Simulation summary

γ-MoC (P6̄m2) by r2SCAN meta-GGA → formation energy from the elements -0.22 eV/atom; vs expt.: formation enthalpy = -8.4 kJ/mol (simple hexagonal, 298 K)
Cd₄Te₃Se (P4̄3m) by BLYP → formation energy from the elements -0.53 eV/atom
SnSi₂ (I4̄m2) by DFT (PBEsol) → formation energy from the elements 0.14 eV/atom
W₄S₃Se₄Te (Cm) by r2SCAN+rVV10 (remark: doubtful: it includes the strain energy of another functional's geometry) → formation energy from the elements -0.65 eV/atom